{"formula": "Y6As2SbBi3", "sg": "C2/m", "case": "at 3 GPa", "xc": "vdW-DF2", "near-Fermi-level density of states (DOS, window half-width ≈ 0.4 eV) [states/eV per atom]": 0.159}